formula  functional  remark  O-O distance in the transition state (breaking bond) [Å]  magnitude of the transition state's imaginary frequency (rigid slab) [cm-1]  net Bader charge on the adsorbate in the transition state [e]  zero-point correction to the forward barrier [eV]
O2* → 2 O* on Si-terminated IrSi(011) (b < a < c setting)  rev-vdW-DF2  it probably has a faster way to split  1.65  387  -1.70  -0.03